First-principles data

Within PET-OMAD-S (machine-learned potential), chalcopyrite CuBS₂ is found to have an E_f of -0.4 eV/atom. Within PBEsol, ordered Zn₀.₅Hg₀.₅InF₅ [P-1, no. 2] is found to have an E_f of -2.2 eV/atom.